Simulation summary

PBEsol on HSE06 geometries gives F on O's site next to Nb on Hf's site in monoclinic HfO2 in P21/c (charge -1, spin 1/2, on the O site with 3 Hf at a mean 2.08 Å, about C1 symmetry, nucleus: Hf with 7 O at 2.05 to 2.26 Å, 5.69 Å from the atom with the most spin) (remark: hardly checked against measurements for such a metal; this charge is never the stable one; the isotropic part lacks core polarization) an isotropic ¹⁷⁷Hf hyperfine coupling a of -2.82 MHz and an axial ¹⁷⁷Hf hyperfine coupling b (A∥ = a + 2b) of 0.11 MHz.